Computed values

Calculations on an In atom (with a share of the trapped electrons; neighbours O at 2.10, 2.12 and 2.15 Å; nearest metal In at 2.72 Å; 2.02 Å from the defect) at an O vacancy (charge 0; the missing O was bonded to 3 In; nearest metals In at 1.8 Å, In at 2.0 Å, In at 2.5 Å, Zn at 3.4 Å and Ga at 3.5 Å) in amorphous In-Ga-Zn oxide (In:Ga:Zn = 2:3:1) with r2SCAN ΔSCF (remark: not checked against measurements; a learned potential made the glass) yield an In 3d XPS binding energy shift vs. the mean over In atoms in the defect-free film of -0.24 eV.